DFT results

diamond cubic silicon in Fd3̄m, cubic, Sb_Si–S_Si center, net spin 0 μB at charge +1 and 1 μB at charge 0 / r2SCAN (remark: it has rearranged away from the named sites; depends on the cell's size; such barriers missed their lab check, and real ones can be far lower) / activation barrier for capture of an electron at charge +1, Marcus model: 0.01 eV
4H-silicon carbide, Hᵢ–Ti_Si center, on the quasi-cubic site of Si, net spin 0 μB at charge +1 and 1 μB at charge 0 / DD-r2SCAN (remark: one charge is never the lowest (negative U); one vibration describes it poorly; such barriers missed their lab check, and real ones can be far lower) / activation barrier for capture of an electron at charge +1, Marcus model: 0.15 eV